Simulation summary

formula & case & functional & remark & result \\
\hline
O vacancy close to the GaN(0001)/Al2O3 interface & depth 1.1 Å in a-Al2O3 from interface 1 with the Ga face (0001) of GaN & TASK & one site in one model; a metastable level in HSE06; includes a wider rearrangement of the stack; the same calculation in HSE06 missed its lab check & defect transition level (+1/0) above E_V of GaN 1.58 eV \\
an O vacancy with added H near the interface of Al2SiO5 on GaN(0001) & 1.1 Å into the amorphous Al2SiO5 from interface 2, the N face, (000-1), of GaN against Al2SiO5 & TASK & one site in one model; the passivant doesn't stay bonded at the defect; includes a wider rearrangement of the stack; its depth differs with its charge; the same calculation in HSE06 missed its lab check & defect transition level (+3/+1) above E_V of GaN 1.69 eV \\
O on N's site with added H near the interface of Si3N4 on the polar faces of GaN & 6.0 Å into the GaN from its (000-1) nitrogen-face interface with Si3N4 (interface 2) & HSE06 & one site in one model; one charge is only metastable; this method missed its lab check & defect transition level (+2/+1) above E_V of GaN 4.00 eV \\
interstitial H near the interface of HfO2 on GaN(0001) & 5.1 Å into the GaN from interface 2, the N face, (000-1), of GaN against HfO2, bonded to 1 N at charge +1, bonded to 3 Ga at charge -1 & HISS & one site in one model; one charge is only metastable; the same calculation in HSE06 missed its lab check & defect transition level (+1/0) above E_V of GaN 4.90 eV \\
N vacancy with added H near the SiO2/GaN(1-100) interface & at a depth of 0.5 Å in the GaN from interface 1 & HSE06 & one site in one model; the passivant doesn't stay bonded at the defect; includes a wider rearrangement of the stack; its depth differs with its charge; this method missed its lab check & defect transition level (+4/+2) above E_V of GaN 0.95 eV \\